When Sr2SCl2 (R-3m, No. 166) is calculated with vdW-DF-cx, the formation enthalpy is -2.6 eV atom⁻¹. We ran PBEsol on K3SH (Pm-3m) and found that its formation enthalpy is -0.7 eV atom⁻¹. When AlPN2 (P-4m2) is calculated with TPSS, the DOS within ~0.2 eV of EF is 0.235 states/eV per atom and the average vF is 8.337 10⁵ m/s. When LaBr2 (lanthanum(II) bromide) (R3m, No. 160) (biaxial ε∥ = -1.2%, (0001) plane) is calculated with HSE06+D3(BJ), the average vF is 1.698 10⁵ m/s, the strain energy is 1.864 meV/atom and the average in-plane normal stress (+ tensile, − compressive) is -0.767 GPa. We ran PBEsol on ZnO (zinc monoxide) (F-43m, No. 216) and found that its K0 is 145 GPa. Measurements on ZnO (4-coordinated) find a bulk modulus of 142.6 GPa. When Ga4P3As (P-43m, No. 215) is calculated with PBEsol on HSE06 bands with spin–orbit coupling, the orientation-averaged electron mobility at room temperature is 481.1 cm²/Vs and the directionally averaged hole mobility at room temperature is 308.9 cm²/Vs. As measured, GaP0.75As0.25 (alloy, F-43m) has an electron mobility of 90 cm²/(V s) (single crystal, 2.1e+18 carriers per cm³, 300 K, Te doped). We ran optB88-vdW on Sc4GaN5 (Immm) and found that its direction-averaged hole mass mh (harmonic mean) is 0.410 m_0. We ran HSE12 on alpha-Cr2Ti and found that its theoretical band-gap energy is 0.0 eV. We ran r2SCAN+rVV10 on NbLaCa2O6 (R3, No. 146) (biaxial ε∥ = -1%, (0001) plane) and found that its V/N is 14 Å3/atom. We ran PBEsol on SnNa2MgSSe3 (Cm, No. 8) and found that its electron effective mass m* is 0.24 m_0. When ZnMg2C3N6 (C2/m, No. 12) is calculated with PET-MAD-S 1.6 (machine-learned potential), the formation enthalpy is -0.6 eV atom⁻¹. We ran r2SCAN+rVV10 on GeSnS2 (Amm2, No. 38) and found that its formation enthalpy is -0.4 eV atom⁻¹.